Computed values

According to PW91, rock-salt YS (Fm-3m) has a compression modulus of 95 GPa. In experiments on YS (Fm-3m), the bulk modulus is 96.95 GPa.